{"formula": "monoclinic Be1 Bi1 F7 Hg2", "sg": "#7", "xc": "HSE06", "calculated smallest valence-to-conduction band separation at the same k-point [eV]": 4.25, "calculated band-gap energy (incl. SOC) [eV]": 4.09, "mass per unit volume [g/cm3]": 6.55, "E_compound − E_competing phases [meV per atom]": 39}
{"formula": "orthorhombic Rb2WO4 (rubidium tungstate)", "sg": "#70", "xc": "HSE06", "calculated smallest valence-to-conduction band separation at the same k-point [eV]": 6.09}
{"formula": "monoclinic yttrium oxytungstate", "xc": "HSE06", "calculated smallest valence-to-conduction band separation at the same k-point [eV]": 4.96, "calculated band-gap energy (incl. SOC) [eV]": 4.89, "mass per unit volume [g/cm3]": 6.82, "E_compound − E_competing phases [meV per atom]": -25, "experiment": "Y2WO6 (P21/m): density 6630 kg/m³"}
{"formula": "tetragonal Al1 Re1 Si1", "sg": "#129", "xc": "HSE06", "calculated smallest valence-to-conduction band separation at the same k-point [eV]": 1.65}
{"formula": "orthorhombic Au1 Cs3 Sn4", "sg": "#59", "xc": "HSE06", "calculated smallest valence-to-conduction band separation at the same k-point [eV]": 1.23}
{"formula": "rhombohedral F6 Li2 Mn1 Pb1", "sg": "#146", "xc": "r²SCAN+U", "calculated smallest valence-to-conduction band separation at the same k-point [eV]": 4.34}
{"formula": "Hg3Ge3Si5O17", "sg": "P1", "xc": "r2SCAN", "calculated smallest valence-to-conduction band separation at the same k-point [eV]": 2.51}
{"formula": "P4O7S", "sg": "Cm", "xc": "HSE06", "calculated smallest valence-to-conduction band separation at the same k-point [eV]": 5.24}
{"formula": "monoclinic H7 Ir1 Sr1", "sg": "#11", "xc": "HSE06", "calculated smallest valence-to-conduction band separation at the same k-point [eV]": 3.92}
{"formula": "Ba3W2O9", "sg": "R-3c", "xc": "PBEsol", "calculated smallest valence-to-conduction band separation at the same k-point [eV]": 3.54}
{"formula": "CuGe2P3", "sg": "Cc", "xc": "HSE06+D3", "calculated smallest valence-to-conduction band separation at the same k-point [eV]": 1.18, "mass per unit volume [g/cm3]": 4.51, "experiment": "CuGe2P3 (E1, F-43m): optical gap 0.9 eV (powder, 300 K, diffuse reflection); CuGe2P3 (phase not stated): density 4.318 g/cm³"}
{"formula": "tetragonal RbBrF4 (rubidium tetrafluorobromate)", "sg": "#140", "xc": "HSE06", "calculated smallest valence-to-conduction band separation at the same k-point [eV]": 5.23}